| Crystal | Symmetry | System | Theory | Remark | Result |
|---|---|---|---|---|---|
| ZrTiN2 | P4/mmm | (110) surface | r2SCAN | - | adsorption energy of OH by r2SCAN -1.793 eV |
| KAu2Bi4 | P42/mnm | (100) surface | r2SCAN | - | adsorption energy of OH by r2SCAN -0.12 eV; adsorption energy of OOH by r2SCAN 3.29 eV; adsorption energy of OH less that of OOH by r2SCAN -3.408 eV |
| Ta4Nb3V | P4/mmm | (110) surface, slab: large | r2SCAN | - | adsorption energy of OH by r2SCAN -2.23 eV |
| Rb4IrO4 | C2/m | (20-1) surface, slab: large | r2SCAN | - | adsorption energy of OH by r2SCAN -0.21 eV; adsorption energy of OOH by r2SCAN 2.73 eV; adsorption energy of OH less that of OOH by r2SCAN -2.95 eV |
| Rb<sub>4</sub>OsO<sub>4</sub>(001) | #12 | slab: large | r2SCAN | - | adsorption energy of OH by r2SCAN -1.42 eV; adsorption energy of OOH by r2SCAN 1.74 eV; adsorption energy of OH less that of OOH by r2SCAN -3.158 eV |
| PtTe2 | P-3m1 | (0001) surface, slab: large | r2SCAN | - | adsorption energy of OH by r2SCAN 1.06 eV; adsorption energy of OOH by r2SCAN 4.45 eV; adsorption energy of OH less that of OOH by r2SCAN -3.394 eV |
| Sm<sub>2</sub>Ni<sub>2</sub>Hg(010) | #65 | - | r2SCAN | - | adsorption energy of OH by r2SCAN -1.84 eV; adsorption energy of Cl by r2SCAN -2.76 eV; adsorption energy of Cl less that of OH by r2SCAN -0.922 eV |
| Sc<sub>6</sub>S<sub>5</sub> | #12 | - | r2SCAN | −1.56 eV on another face | adsorption energy of OH by r2SCAN -1.93 eV |
| Ag<sub>3</sub>CdIn(10-3) | #11 | - | r2SCAN | - | adsorption energy of OH by r2SCAN 0.16 eV; adsorption energy of OOH by r2SCAN 3.65 eV; adsorption energy of OH less that of OOH by r2SCAN -3.49 eV |
| Ti<sub>2</sub>Cr<sub>3</sub>Si(0001) | #194 | slab: large | r2SCAN | - | adsorption energy of OH by r2SCAN -2.70 eV |
| KPt<sub>2</sub>Te<sub>3</sub>(0001) | #166 | slab: large | r2SCAN | - | adsorption energy of OH by r2SCAN 1.26 eV; adsorption energy of OOH by r2SCAN 4.49 eV; adsorption energy of OH less that of OOH by r2SCAN -3.223 eV |
| Hf<sub>4</sub>TaRu<sub>5</sub> | #123 | slab: large | r2SCAN | - | adsorption energy of OH by r2SCAN -2.201 eV |
| Ca<sub>2</sub>PdAg(102) | #123 | - | r2SCAN | - | adsorption energy of OH by r2SCAN -1.93 eV; adsorption energy of OOH by r2SCAN 1.37 eV; adsorption energy of OH less that of OOH by r2SCAN -3.299 eV |
| PdAu<sub>3</sub>(112) | #139 | - | r2SCAN | - | adsorption energy of OH by r2SCAN 1.03 eV; adsorption energy of OOH by r2SCAN 4.24 eV; adsorption energy of OH less that of OOH by r2SCAN -3.208 eV |
| KPd<sub>4</sub>Se<sub>2</sub>(010) | #65 | - | r2SCAN | - | adsorption energy of OH by r2SCAN 0.42 eV; adsorption energy of OOH by r2SCAN 3.56 eV; adsorption energy of OH less that of OOH by r2SCAN -3.14 eV |
| YHfN2 | R-3m | (10-14) surface, slab: large | r2SCAN | - | adsorption energy of OH by r2SCAN -1.92 eV |
| Cu3PdO6 | P2/m | (100) surface, slab: large | r2SCAN | - | adsorption energy of OH by r2SCAN 0.74 eV; adsorption energy of OOH by r2SCAN 3.81 eV; adsorption energy of OH less that of OOH by r2SCAN -3.072 eV |
| NiNb<sub>4</sub>S<sub>8</sub>(0001) | #194 | - | r2SCAN | - | adsorption energy of OH by r2SCAN -0.271 eV |
| InTi<sub>3</sub>N<sub>2</sub>(0001) | #194 | slab: large | r2SCAN | - | adsorption energy of OH by r2SCAN -1.636 eV |
| cubic perovskite BaNbO<sub>3</sub>(100) | - | slab: large | r2SCAN | - | adsorption energy of OH by r2SCAN -1.82 eV |
| Mo<sub>4</sub>N<sub>3</sub>(110) | #44 | slab: large | r2SCAN | - | adsorption energy of OH by r2SCAN -1.931 eV |
| VMnCo<sub>4</sub>Si<sub>2</sub>(01-18) | #166 | - | r2SCAN | - | adsorption energy of OH by r2SCAN -1.11 eV; adsorption energy of Cl by r2SCAN -2.07 eV; adsorption energy of Cl less that of OH by r2SCAN -0.962 eV |
| Ba<sub>3</sub>Pt<sub>2</sub>Sb<sub>3</sub>(11-21) | #189 | slab: large | r2SCAN | - | adsorption energy of OH by r2SCAN -1.20 eV; adsorption energy of OOH by r2SCAN 1.73 eV; adsorption energy of OH less that of OOH by r2SCAN -2.929 eV |
| Pd<sub>3</sub>Se(112) | #63 | - | r2SCAN | - | adsorption energy of OH by r2SCAN 0.53 eV; adsorption energy of OOH by r2SCAN 3.87 eV; adsorption energy of OH less that of OOH by r2SCAN -3.343 eV |
| Ca<sub>2</sub>Pd<sub>2</sub>Ag(112) | #71 | - | r2SCAN | - | adsorption energy of OH by r2SCAN -1.61 eV; adsorption energy of OOH by r2SCAN 1.71 eV; adsorption energy of OH less that of OOH by r2SCAN -3.32 eV |